La3 P2 S1 in P-3m1, no. 164, (11-20)-oriented surface, d_slab = 10.5 Å by TM (remark: doubtful: it includes the strain energy of another functional's geometry) => surface energy 1.32 J/m²
As1 Te3 Y4 in I4/mmm, no. 139, (100)-oriented surface, d_slab = 6.0 Å by rev-vdW-DF2 (remark: doubtful: it includes the strain energy of another functional's geometry) => surface energy 0.54 J/m²
Mo1 N2 Zr1 in Pnma, no. 62, (010)-oriented surface, d_slab = 7.6 Å by PBEsol => surface energy 2.52 J/m²
Se3 Sn3 Te1 in P21/m, no. 11, (100)-oriented surface, d_slab = 8.8 Å by MACE-MPA-0 (machine-learned potential) => surface energy 0.11 J/m²
Mo2 Ta3 W4 in P-3m1, no. 164, (10-10)-oriented surface, d_slab = 7.8 Å by EAM (force field) => surface energy 2.67 J/m²
V3Mo4 in I4/mmm, (100) surface, 4.6 Å film by PBEsol => surface energy 3.47 J/m²
In5N2P3 in Cm, (010) surface, 7.8 Å film by SevenNet-l3i5 (machine-learned potential) => surface energy 0.58 J/m²
Au1 Ba2 La1 in P4mm, no. 99, (110)-oriented surface, d_slab = 13.8 Å by HSEsol+SOC (remark: doubtful: it includes the strain energy of another functional's geometry) => surface energy 0.46 J/m²
Co3 Cr1 in Pm-3m, no. 221, (111)-oriented surface, d_slab = 4.0 Å by PBEsol (remark: doubtful) => surface energy 2.69 J/m²
Heusler GdPd2In, (110)-oriented surface, d_slab = 7.1 Å by HSE06 (remark: doubtful: it includes the strain energy of another functional's geometry) => surface energy 0.94 J/m²
IrBiTe in P213, (001) surface, 6.5 Å film by r²SCAN+SOC (remark: doubtful: it includes the strain energy of another functional's geometry) => surface energy 0.79 J/m²
As2 Ba2 Pt1 in C2/m, no. 12, (010)-oriented surface, d_slab = 8.5 Å by vdW-DF3-opt1 (remark: doubtful: it includes the strain energy of another functional's geometry) => surface energy 0.85 J/m²
Ga2 Mg4 Sr1 in Cmmm, no. 65, (100)-oriented surface, d_slab = 6.8 Å by optB88-vdW (remark: doubtful: it includes the strain energy of another functional's geometry) => surface energy 0.91 J/m²
Cd1 Hg4 S6 Zn1 in Cm, no. 8, (010)-oriented surface, d_slab = 6.1 Å by PBEsol => surface energy 0.30 J/m²
Sr4 Te3 in R-3m, no. 166, (10-11)-oriented surface, d_slab = 11.9 Å by r2SCAN => surface energy 0.77 J/m²
Fe6 Ge2 Si1 in P-62m, no. 189, (10-10)-oriented surface, d_slab = 22.3 Å by r2SCAN => surface energy 1.69 J/m²
In1 Nb8 in I4/mmm, no. 139, (110)-oriented surface, d_slab = 20.8 Å by r2SCAN => surface energy 2.58 J/m²
Pd6CuZn2 in Fmmm, (100) surface, 8.0 Å film by SOGGA (remark: doubtful: it includes the strain energy of another functional's geometry) => surface energy 1.90 J/m²
Al1 Zn1 in P4/mmm, no. 123, (110)-oriented surface, d_slab = 6.0 Å by HSE06 (remark: doubtful: it includes the strain energy of another functional's geometry) => surface energy 0.99 J/m²
Rh3 W2 Zn1 in P4/mmm, no. 123, (110)-oriented surface, d_slab = 5.9 Å by r²SCAN+SOC (remark: doubtful: it includes the strain energy of another functional's geometry) => surface energy 2.84 J/m²
HfTiMo2N4 in C2/m, (010) surface, 5.8 Å film by r²SCAN+rVV10 => surface energy 2.47 J/m²
Fe4 Pt1 in I4/m, no. 87, (110)-oriented surface, d_slab = 4.6 Å by HISS (remark: doubtful: it includes the strain energy of another functional's geometry) => surface energy 1.86 J/m²
Y8IrZn2 in C2/m, (100) surface, 8.4 Å film by HSE06 (remark: doubtful: it includes the strain energy of another functional's geometry) => surface energy 1.23 J/m²
WPd12 in Im-3, (001) surface, 3.7 Å film by BLYP (remark: doubtful: it includes the strain energy of another functional's geometry) => surface energy 1.18 J/m²
Mo1 V1 in Pm-3m, no. 221, (110)-oriented surface, d_slab = 10.7 Å by HSE06 (remark: doubtful: it includes the strain energy of another functional's geometry) => surface energy 3.05 J/m²
ScRhAu2 in I-4m2, (100) surface, 8.1 Å film by PBEsol => surface energy 1.76 J/m²
Ba1 Ga4 Pt2 Rh1 in R-3m, no. 166, (10-10)-oriented surface, d_slab = 3.7 Å by r2SCAN => surface energy 1.13 J/m²
Ag1 Cu5 in Amm2, no. 38, (010)-oriented surface, d_slab = 3.9 Å by HSE06 (remark: doubtful: it includes the strain energy of another functional's geometry) => surface energy 1.26 J/m²
B2 C1 Ni1 Rh1 Y1 in I-4m2, no. 119, (100)-oriented surface, d_slab = 7.2 Å by HSE06 (remark: doubtful: it includes the strain energy of another functional's geometry) => surface energy 2.30 J/m²
Ca3 Se4 Sn1 in P4/mmm, no. 123, (110)-oriented surface, d_slab = 8.8 Å by HSE06 => surface energy 0.36 J/m²
Mo1 N3 Ta2 in P-6m2, no. 187, (11-20)-oriented surface, d_slab = 4.4 Å by PBEsol => surface energy 2.97 J/m²
Fe1 Ge1 Hf1 in I4/mmm, no. 139, (100)-oriented surface, d_slab = 7.5 Å by PET-OMat-S (machine-learned potential) => surface energy 1.93 J/m²